Simulation summary

crystal; symmetry; case; theory; vacuum work function [eV]
tetragonal intermetallic Ti₂WNi; #123; (110) surface plane, 8.8 Å film; r²SCAN+rVV10; 4.54